Calculated properties

## 4H-carborundum, Ge–vacancy defect pair ($\mathrm{Ge_{Si}}$–$\mathrm{Vac_{C}}$), ground-state structure at each charge state q
HSE06 results
remark: it may have changed its form; not checked against measurements
defect level E(+1/0) − E$_v$, (001) biaxial strain of -2%: 1.726 eV